Relaxed structures from a DFT study of MoO adsorbed on Si-terminated Mo3Si(110) precovered with 14.8 Si per nm²

They can include metastable forms and reference structures, such as a clean host or a free molecule. Learned potentials proposed many of the starting structures, and made any amorphous part.

A slab (Mo49OSi44), relaxed in rev-vdW-DF2 with the first 32 atoms held:
94
Lattice="11.9807 0 0 -3.9936 11.2955 0 0 0 25" pbc="T T F"
Si 5.99 0 6
Si 9.984 1.412 6
Si 1.997 2.824 6
Si 5.99 4.236 6
Si -1.997 5.648 6
Si 1.997 7.06 6
Si 5.99 8.472 6
Si -1.997 9.884 6
Mo 0.499 0.706 6.865
Mo 3.494 0.706 6.865
Mo -0.499 3.53 6.865
Mo 8.486 3.53 6.865
Mo 4.493 6.354 6.865
Mo 7.488 6.354 6.865
Mo 0.499 9.178 6.865
Mo 3.494 9.178 6.865
Mo 7.987 0.706 7.729
Mo 5.99 2.118 7.729
Mo 3.994 3.53 7.729
Mo 1.997 4.942 7.729
Mo 0 6.354 7.729
Mo -1.997 7.766 7.729
Mo 7.987 9.178 7.729
Mo 5.99 10.589 7.729
Mo 1.498 2.118 8.594
Mo 10.483 2.118 8.594
Mo 6.489 4.942 8.594
Mo 9.485 4.942 8.594
Mo 2.496 7.766 8.594
Mo 5.491 7.766 8.594
Mo -1.498 10.589 8.594
Mo 1.498 10.589 8.594
Si 4.008 5.639 9.423
Si -0.018 8.485 9.447
Si 3.983 9.891 9.433
Si 0.009 0.011 9.457
Si 3.984 1.403 9.464
Si 7.991 2.827 9.469
Si -0.003 4.232 9.455
Si 7.995 7.048 9.466
Mo 9.434 0.635 10.3
Mo 6.517 0.755 10.323
Mo 5.467 3.477 10.308
Mo 2.534 3.584 10.316
Mo 1.463 6.311 10.288
Mo -1.465 6.401 10.324
Mo -2.537 9.125 10.327
Mo 6.533 9.222 10.289
Mo 9.973 3.537 11.148
Mo 4 7.767 11.052
Mo 1.997 9.149 11.116
Mo 2.002 0.698 11.176
Mo 0.011 2.13 11.172
Mo 7.978 4.943 11.209
Mo 5.992 6.368 11.168
Mo 0.018 10.575 11.219
Mo 3.608 5.102 12.126
Mo 7.571 10.629 12.147
Mo 4.356 2.019 12.166
Mo 7.576 2.199 12.209
Mo 0.408 4.899 12.152
Mo 8.417 7.617 12.211
Mo -0.377 7.908 12.158
Mo 4.388 10.413 12.195
Si 6.009 8.492 12.643
Si 6.078 0.097 12.735
Si 9.944 1.244 12.655
Si 5.895 4.076 12.728
Si 2.012 6.984 12.65
Si 2.093 3.081 12.783
Si -1.873 5.787 12.783
Si -2.098 9.738 12.764
Si 0.696 1.145 13.593
Si -0.786 3.19 13.59
Si 2.727 9.089 13.64
Si 3.002 0.52 13.772
Si 8.887 3.786 13.762
Si 7.501 5.769 13.775
Si 5.173 6.189 13.826
Si 0.44 9.838 13.842
Si 5.959 1.939 14.298
Si 7.612 9.097 14.373
Si 0.554 6.527 14.46
Si 8.928 0.157 14.561
Si 3.095 4.501 14.63
Si -1.049 8.205 14.715
Si 4.935 8.971 14.732
Si 0.697 4.274 15.038
Si 11.292 0.001 15.077
Si 3.844 2.279 15.112
Mo 3.157 6.998 15.127
Si 8.748 7.239 15.145
Si 8.005 2.216 15.329
O 2.936 7.189 16.809

A slab (Mo49OSi44), relaxed in rev-vdW-DF2 with the first 32 atoms held:
94
Lattice="11.9807 0 0 -3.9936 11.2955 0 0 0 25" pbc="T T F"
Si 5.99 0 6
Si 9.984 1.412 6
Si 1.997 2.824 6
Si 5.99 4.236 6
Si -1.997 5.648 6
Si 1.997 7.06 6
Si 5.99 8.472 6
Si -1.997 9.884 6
Mo 0.499 0.706 6.865
Mo 3.494 0.706 6.865
Mo -0.499 3.53 6.865
Mo 8.486 3.53 6.865
Mo 4.493 6.354 6.865
Mo 7.488 6.354 6.865
Mo 0.499 9.178 6.865
Mo 3.494 9.178 6.865
Mo 7.987 0.706 7.729
Mo 5.99 2.118 7.729
Mo 3.994 3.53 7.729
Mo 1.997 4.942 7.729
Mo 0 6.354 7.729
Mo -1.997 7.766 7.729
Mo 7.987 9.178 7.729
Mo 5.99 10.589 7.729
Mo 1.498 2.118 8.594
Mo 10.483 2.118 8.594
Mo 6.489 4.942 8.594
Mo 9.485 4.942 8.594
Mo 2.496 7.766 8.594
Mo 5.491 7.766 8.594
Mo -1.498 10.589 8.594
Mo 1.498 10.589 8.594
Si 0.002 0.003 9.437
Si 3.994 1.406 9.436
Si 3.988 5.663 9.438
Si 7.991 7.058 9.441
Si 3.982 9.864 9.439
Si 7.989 2.826 9.464
Si -0.013 4.234 9.451
Si -0.005 8.472 9.464
Mo 6.529 0.743 10.307
Mo 9.439 0.654 10.283
Mo 5.476 3.48 10.316
Mo 2.522 3.589 10.303
Mo 1.46 6.307 10.311
Mo -1.47 6.41 10.338
Mo -2.53 9.119 10.335
Mo 6.506 9.218 10.313
Mo 1.994 0.699 11.135
Mo 5.99 6.357 11.086
Mo 1.989 9.165 11.133
Mo 0.004 2.129 11.16
Mo 9.955 3.527 11.159
Mo 7.981 4.961 11.152
Mo 4.027 7.787 11.2
Mo 0.007 10.583 11.19
Mo 4.377 1.995 12.1
Mo 3.636 5.057 12.118
Mo 4.384 10.473 12.143
Mo 7.595 10.718 12.096
Mo 7.531 2.186 12.226
Mo 0.409 4.826 12.159
Mo 8.37 7.617 12.165
Mo -0.39 7.842 12.244
Si 6.077 0.057 12.73
Si 9.916 1.242 12.664
Si 2.078 2.999 12.73
Si 2.022 6.947 12.688
Si 5.924 4.112 12.755
Si -1.921 5.711 12.762
Si 6.076 8.712 12.827
Si -2.044 9.739 12.752
Si 1.018 1.025 13.589
Si -0.901 3.194 13.635
Si 4.985 6.658 13.556
Si 3.338 0.304 13.702
Si 7.47 5.649 13.699
Si 3.135 8.921 13.703
Si 8.788 3.68 13.838
Si 0.755 9.562 13.785
Si 5.675 1.926 14.284
Si 3.916 3.623 14.349
Si 8.079 9.554 14.32
Si 0.474 6.199 14.359
Si 8.602 0.089 14.531
Si 9.343 7.294 14.555
Si 11.074 0.396 14.752
Si 1.028 3.846 14.817
Si 3.076 5.902 14.774
Mo 6.818 7.604 14.988
Si -0.513 8.103 15.247
Si 7.721 2.132 15.347
Si 4.797 9.162 15.469
O 5.636 8.175 16.501

A slab (Mo49OSi44), relaxed in rev-vdW-DF2 with the first 32 atoms held:
94
Lattice="11.9807 0 0 -3.9936 11.2955 0 0 0 25" pbc="T T F"
Si 5.99 0 6
Si 9.984 1.412 6
Si 1.997 2.824 6
Si 5.99 4.236 6
Si -1.997 5.648 6
Si 1.997 7.06 6
Si 5.99 8.472 6
Si -1.997 9.884 6
Mo 0.499 0.706 6.865
Mo 3.494 0.706 6.865
Mo -0.499 3.53 6.865
Mo 8.486 3.53 6.865
Mo 4.493 6.354 6.865
Mo 7.488 6.354 6.865
Mo 0.499 9.178 6.865
Mo 3.494 9.178 6.865
Mo 7.987 0.706 7.729
Mo 5.99 2.118 7.729
Mo 3.994 3.53 7.729
Mo 1.997 4.942 7.729
Mo 0 6.354 7.729
Mo -1.997 7.766 7.729
Mo 7.987 9.178 7.729
Mo 5.99 10.589 7.729
Mo 1.498 2.118 8.594
Mo 10.483 2.118 8.594
Mo 6.489 4.942 8.594
Mo 9.485 4.942 8.594
Mo 2.496 7.766 8.594
Mo 5.491 7.766 8.594
Mo -1.498 10.589 8.594
Mo 1.498 10.589 8.594
Si 0.007 0.012 9.448
Si 0.001 4.228 9.438
Si 4.006 5.65 9.447
Si 0 8.479 9.438
Si 3.991 9.871 9.437
Si 3.999 1.404 9.466
Si 7.984 2.823 9.451
Si 7.986 7.063 9.461
Mo 9.457 0.655 10.293
Mo 6.517 0.756 10.331
Mo 5.467 3.475 10.327
Mo 2.534 3.572 10.301
Mo 1.472 6.295 10.312
Mo -1.482 6.401 10.313
Mo -2.536 9.14 10.318
Mo 6.545 9.235 10.299
Mo 1.979 0.729 11.131
Mo 9.973 3.537 11.114
Mo 7.983 4.942 11.149
Mo 1.989 9.188 11.13
Mo -0.037 2.11 11.169
Mo 6.012 6.364 11.153
Mo 3.971 7.752 11.159
Mo -0.022 10.596 11.21
Mo 0.375 4.804 12.122
Mo 3.607 5.047 12.141
Mo -0.378 7.87 12.101
Mo 4.366 10.46 12.097
Mo 4.399 2.025 12.217
Mo 7.604 2.247 12.187
Mo 8.44 7.717 12.236
Mo 7.567 10.73 12.207
Si 5.996 8.626 12.642
Si 9.879 1.224 12.717
Si 1.999 2.936 12.682
Si -2.085 9.841 12.73
Si 6.054 0.151 12.772
Si 5.93 4.126 12.771
Si -1.915 5.801 12.759
Si 1.922 6.845 12.756
Si -0.917 3.186 13.602
Si 4.939 6.63 13.629
Si 3.029 8.797 13.571
Si 1.099 0.912 13.695
Si 8.605 4.166 13.652
Si 0.727 9.502 13.7
Si 3.415 0.255 13.803
Si 7.235 6.101 13.773
Si 3.59 3.645 14.334
Si -1.622 8.06 14.331
Si 7.925 0.39 14.353
Si 0.032 6.23 14.352
Si 7.3 9.455 14.501
Si 6.741 2.616 14.628
Si 11.063 0.503 14.828
Si 0.998 3.979 14.774
Si 3.02 5.973 14.817
Si 4.83 9.531 14.819
Si 4.607 1.766 15.233
Mo 9.23 2.362 15.193
Si 8.335 7.532 15.374
O 9.48 2.692 16.855

A slab (Mo49OSi44), relaxed in rev-vdW-DF2 with the first 32 atoms held:
94
Lattice="11.9807 0 0 -3.9936 11.2955 0 0 0 25" pbc="T T F"
Si 5.99 0 6
Si 9.984 1.412 6
Si 1.997 2.824 6
Si 5.99 4.236 6
Si -1.997 5.648 6
Si 1.997 7.06 6
Si 5.99 8.472 6
Si -1.997 9.884 6
Mo 0.499 0.706 6.865
Mo 3.494 0.706 6.865
Mo -0.499 3.53 6.865
Mo 8.486 3.53 6.865
Mo 4.493 6.354 6.865
Mo 7.488 6.354 6.865
Mo 0.499 9.178 6.865
Mo 3.494 9.178 6.865
Mo 7.987 0.706 7.729
Mo 5.99 2.118 7.729
Mo 3.994 3.53 7.729
Mo 1.997 4.942 7.729
Mo 0 6.354 7.729
Mo -1.997 7.766 7.729
Mo 7.987 9.178 7.729
Mo 5.99 10.589 7.729
Mo 1.498 2.118 8.594
Mo 10.483 2.118 8.594
Mo 6.489 4.942 8.594
Mo 9.485 4.942 8.594
Mo 2.496 7.766 8.594
Mo 5.491 7.766 8.594
Mo -1.498 10.589 8.594
Mo 1.498 10.589 8.594
Si 0.005 0.022 9.447
Si 0.001 4.223 9.44
Si 4.007 5.644 9.438
Si -0.005 8.48 9.426
Si 3.991 9.883 9.432
Si 4 1.408 9.465
Si 7.991 2.827 9.466
Si 7.974 7.064 9.457
Mo 9.447 0.673 10.314
Mo 6.521 0.761 10.327
Mo 5.475 3.48 10.325
Mo 2.536 3.574 10.321
Mo 1.474 6.293 10.316
Mo -1.484 6.407 10.306
Mo -2.539 9.121 10.314
Mo 6.538 9.234 10.283
Mo 1.977 0.73 11.118
Mo 9.976 3.551 11.14
Mo 7.976 4.957 11.125
Mo 3.962 7.751 11.12
Mo 1.978 9.162 11.108
Mo -0.022 2.13 11.208
Mo 5.994 6.357 11.193
Mo -0.021 10.599 11.212
Mo 0.393 4.825 12.104
Mo 3.63 5.091 12.138
Mo -0.37 7.874 12.084
Mo 4.372 10.417 12.094
Mo 7.574 10.709 12.141
Mo 4.41 2.035 12.181
Mo 7.565 2.216 12.268
Mo 8.441 7.688 12.269
Si 6.033 8.592 12.616
Si 6.048 0.113 12.739
Si -1.903 5.805 12.743
Si -2.105 9.843 12.708
Si 9.88 1.157 12.776
Si 2.087 2.998 12.754
Si 5.989 4.118 12.765
Si 1.954 6.874 12.782
Si 1.025 1.005 13.619
Si -0.836 3.09 13.642
Si 8.698 4.09 13.575
Si 2.894 8.905 13.585
Si 3.325 0.322 13.712
Si 5.002 6.654 13.737
Si 0.608 9.575 13.74
Si 7.316 6.022 13.838
Si 8 0.165 14.346
Si 4.16 3.737 14.325
Si -0.029 6.277 14.281
Si -1.531 8.191 14.387
Si 7.412 9.469 14.458
Si 6.564 2.388 14.697
Si 1.017 4.133 14.721
Si 4.924 9.215 14.741
Si 3.088 5.783 14.841
Si 11.126 0.496 14.911
Mo 9.197 2.175 14.961
Si 4.416 1.692 15.347
Si 8.408 7.548 15.341
O 7.571 2.908 15.92

A slab (Mo49OSi44), relaxed in rev-vdW-DF2 with the first 32 atoms held:
94
Lattice="11.9807 0 0 -3.9936 11.2955 0 0 0 25" pbc="T T F"
Si 5.99 0 6
Si 9.984 1.412 6
Si 1.997 2.824 6
Si 5.99 4.236 6
Si -1.997 5.648 6
Si 1.997 7.06 6
Si 5.99 8.472 6
Si -1.997 9.884 6
Mo 0.499 0.706 6.865
Mo 3.494 0.706 6.865
Mo -0.499 3.53 6.865
Mo 8.486 3.53 6.865
Mo 4.493 6.354 6.865
Mo 7.488 6.354 6.865
Mo 0.499 9.178 6.865
Mo 3.494 9.178 6.865
Mo 7.987 0.706 7.729
Mo 5.99 2.118 7.729
Mo 3.994 3.53 7.729
Mo 1.997 4.942 7.729
Mo 0 6.354 7.729
Mo -1.997 7.766 7.729
Mo 7.987 9.178 7.729
Mo 5.99 10.589 7.729
Mo 1.498 2.118 8.594
Mo 10.483 2.118 8.594
Mo 6.489 4.942 8.594
Mo 9.485 4.942 8.594
Mo 2.496 7.766 8.594
Mo 5.491 7.766 8.594
Mo -1.498 10.589 8.594
Mo 1.498 10.589 8.594
Si 0.001 0.002 9.422
Si -0.003 4.243 9.449
Si 0.008 8.486 9.433
Si 3.989 9.888 9.439
Si 4.007 1.396 9.451
Si 7.987 2.834 9.472
Si 4.004 5.66 9.468
Si 7.974 7.048 9.467
Mo 9.407 0.672 10.298
Mo 6.525 0.783 10.348
Mo 5.457 3.488 10.312
Mo 2.534 3.6 10.324
Mo 1.464 6.272 10.343
Mo -1.475 6.393 10.28
Mo -2.54 9.102 10.304
Mo 6.525 9.218 10.283
Mo 2.004 0.738 11.073
Mo -0.013 2.137 11.068
Mo 3.995 7.792 11.141
Mo 2.01 9.184 11.093
Mo 9.959 3.516 11.192
Mo 7.965 4.948 11.182
Mo 6.001 6.379 11.188
Mo 0 10.579 11.245
Mo -0.375 7.817 12.105
Mo 7.557 10.703 12.062
Mo 4.374 2.054 12.16
Mo 0.361 4.743 12.219
Mo 3.514 5.101 12.235
Mo 4.412 10.504 12.176
Mo 7.559 2.22 12.348
Mo 8.429 7.709 12.333
Si 10.038 1.377 12.648
Si 6.086 0.058 12.735
Si 2.056 2.911 12.716
Si 5.871 4.145 12.725
Si -1.964 5.756 12.653
Si 1.928 7.01 12.735
Si 6.007 8.615 12.704
Si -2.098 9.82 12.656
Si 0.999 0.843 13.421
Si 2.983 8.932 13.633
Si 3.342 0.241 13.655
Si 5.017 6.53 13.722
Si 0.657 9.504 13.728
Si 8.56 3.991 13.822
Si 7.337 5.997 13.84
Si 8.66 0.522 14.448
Si 5.704 1.639 14.44
Si -1.107 4.216 14.438
Si 1.775 5.088 14.436
Si -0.138 6.423 14.408
Si -1.564 8.361 14.469
Si 7.418 9.635 14.45
Si 3.708 2.945 14.715
Si 11.075 0.878 14.918
Mo 0.892 2.744 14.895
Si 4.947 9.404 14.862
Si 3.907 5.224 15.34
Si 8.341 7.643 15.302
Si 7.672 2.417 15.407
O 2.584 2.339 15.826
